[DD-RSH-CAM] BiSbTe3 (space group P2/m), Ca_Bi, alloy with ordered site occupancies: dNN(Ca–Te) at q = -1 = 3.13 angstrom, calcium displacement from the lattice site in the -1 charge state = 0.11 angstrom
[rev-vdW-DF2] monolayer MoS2 on a polar monolayer of α-In2Se3-type Al2Se3, 2×2 on √3×√3 cells, rotated by 30°, the polar layer strained to fit, as the polar layer's dipole switches from away from MoS2 to toward it (remark: not checked against measurements; sensitive to the choice of valence shells): energy change ΔE = 0.33 meV/Å²
[r2SCAN+rVV10//rev-vdW-DF2] Ni(cyclo[CCHCHCHCH]) adsorbed on Al-terminated Ni2Al3(10-11) (remark: the same calculation in rev-vdW-DF2 missed its lab check): formation energy (reference species: Ni(s), CH4(g), H2(g)) = 4.86 eV
[LAK on r2SCAN geometries] amorphous In-Zn mixed oxide with a molar In-to-Zn ratio of 2:1, In atom (bonded to 5 O; 3.94 Å from the defect) at an O vacancy with one H 3.8 Å away (charge -1; as H on metal; the missing O was bonded to 3 In and 1 Zn; the metals nearest to the vacant site are Zn at 1.8 Å, In at 1.8 Å, In at 2.2 Å, Zn at 2.9 Å and In at 3.2 Å) (remark: such values missed their lab check, which had only other elements; a learned potential made the glass; it may ionize in a larger cell; metals trap two of the electrons, and in HSE06 such forms are almost never as stable as charge +1): ¹¹⁵In quadrupolar coupling constant C_Q = 321 MHz
[rev-vdW-DF2] the reaction CH3OH* → CH2OH* + H* on Ir(111) precovered with 1.9 (MeCp) per nm², 1.61 nm² cell (remark: this method missed its lab check on clean surfaces' barriers; any barrier to entering the layer is left out): transition-state energy referenced to the vapour-phase reactant = 0.22 eV
[HSE06 on r2SCAN geometries] AlN(0001), with OH on three in four of the top Al atoms and H2O on the rest, recoil ejection of H from the surface, kick along the outward normal to the H atom, which has 1 H-O bond to the surface and is outermost, 1.00 nm² cell at 0 K (remark: not checked against measurements): single-point removal energy of neutral H with no geometry optimization = 5.35 eV
[r2SCAN-D4//ωB97X-D3(BJ)] the gas-phase oxygen transfer Pt(CH3)2(CO)2 + N2O → PtO(CH3)2(CO)2 + N2 (remark: the same calculation in ωB97M-V missed its lab check on transition metals' reaction enthalpies; a species has a lower, rearranged form): heat of reaction ΔH at 298 K = 65.3 kJ mol⁻¹
[PBEsol ΔSCF on r2SCAN+rVV10 geometries] dehydrated a-SiO2 (strained, exposed Si sites, 1.4 free OH nm⁻²), N atom (bonded to 2 C and Zr, and to Si of the surface; one of 2 alike) of intact adsorbed Zr(NMe2)4, adsorption density 0.69 nm⁻² (remark: its lab check passed, but had no case like this; one small patch, and a learned potential made the glass; the surface is metastable, as it has a lower form): N 1s binding energy (referenced to the vacuum level of the adsorbate-free surface, calibrated to one measured line) = 405.12 eV
[HSE06 ΔSCF] polar-oriented GaN with SiO2 overlayers, added S atom (bonded to 3 Ga at 2.22 to 2.25 Å; 0.4 Å into the GaN from the interface at the N face (000-1) of GaN) at an N dangling bond (backed by three Ga) with S in place of the N (charge 0; 0.4 Å into the GaN from the interface at the N face (000-1) of GaN) in a stack (remark: atoms' shifts narrowly missed their lab check; one small model of the interface): S 2p3/2 BE referenced to the GaN VBM (calibrated to a single experimental peak) = 160.07 eV
[r²SCAN] cubic Y2O3 (space group Ia-3), F on O's site next to Si on Y's site, charge 0, C1 symmetry, local vibrational mode: the 3rd highest of 3 (remark: its lab check passed, but had no case like this): vibrational frequency in the harmonic approximation = 706 cm-1, harmonic LVM frequency ω with ³⁰Si instead of ²⁸Si as the defect Si atom = 701 cm-1
[r2SCAN+rVV10] adsorbate-free anatase TiO2(101), reaction N2H4 → NHNH2* + H* (dissociative adsorption), simulation cell of area 1.16 nm²: Δμ⊥ of the cell (outward), products adsorbed relative to the surface before the step = 0.69 e Å
[r2SCAN-D4/SMD//B3LYP-D4 with no outer waters] reaction [Pt(OH)4(H2O)2] + C2H3N3 ⇌ [Pt(C2H3N3)(OH)4(H2O)] + H2O in aqueous solution, ligand, in any protonation state: 1,2,4-triazole (remark: not checked against measurements, and ωB97M-V/SMD's mean absolute error on binding constants is 9.3 log units): base-10 logarithm of the equilibrium constant at 25 °C = 7.8